Calculations on Y3RuAl3Si2 [P-62m] with PBEsol yield a lowest Γ-point phonon frequency excluding acoustic modes (imaginary reported as negative) of 130.1 cm^-1, a phonon-limited in-plane resistivity ρab at 300 K of 51.59 micro-ohm cm, a 300 K lattice-scattering resistivity along c of 38.58 micro-ohm cm, an electron-phonon mass enhancement parameter λ of 0.276 and an electron mean free path λ (300 K) of 6.683 nm. With PBEsol, we obtain for InPS3Se [No. 1] (uniaxial strain ε = +3% along [001]) a lowest Γ-point phonon frequency excluding acoustic modes (imaginary reported as negative) of 61.65 cm^-1, an orientationally averaged electronic relative permittivity εr,∞ of 6.393 and a mean long-wavelength refractive index of 2.528. With PBEsol, we obtain for Au2MgSiSe2Te2 [No. 5] a lowest Γ-point phonon frequency excluding acoustic modes (imaginary reported as negative) of 37.86 cm^-1, an orientationally averaged electronic relative permittivity εr,∞ of 10.89 and a mean long-wavelength refractive index of 3.301. Calculations on reidite (ZrSiO4) with PBEsol yield a lowest Γ-point phonon frequency excluding acoustic modes (imaginary reported as negative) of 196.7 cm^-1, an average lattice thermal conductivity at 300 K of 15.14 W m⁻¹ K⁻¹, a κph(300 K) perpendicular to the c axis of 16.81 W m⁻¹ K⁻¹, a lattice contribution to the c-axis thermal conductivity at 300 K of 11.81 W m⁻¹ K⁻¹ and a mean phonon thermal conductivity κph at 300 K, excluding phonon-isotope scattering of 15.41 W m⁻¹ K⁻¹. Measurements on ZrSiO4 (zircon, I41/amd) find a thermal conductivity of 5.02 W/(m K) (ceramic, 298 K), a thermal conductivity of 0.0401 W/(cm K) (single crystal, in the basal plane, 318.7 K, natural crystal with some impurity) and a thermal conductivity of 4.05 W/(m K) (single crystal, along c, 311 K, natural mineral, high vacuum apparatus). With PET-OMat-S (machine-learned potential), we obtain for KGeSb [No. 160] a lowest Γ-point phonon frequency excluding acoustic modes (imaginary reported as negative) of 78.85 cm^-1. With SOGGA11, we obtain for Ga2AlNAs2 [I-4m2] a lowest Γ-point phonon frequency excluding acoustic modes (imaginary reported as negative) of 49.56 cm^-1. Calculations on Sn2CAs4 [No. 41] with PET-OMat-S (machine-learned potential) yield a lowest Γ-point phonon frequency excluding acoustic modes (imaginary reported as negative) of 26.00 cm^-1. With MACE-MPA-0 (machine-learned potential), we obtain for NaFeSe2 [No. 119] (remark: not the ground state) a lowest Γ-point phonon frequency excluding acoustic modes (imaginary reported as negative) of 70.38 cm^-1.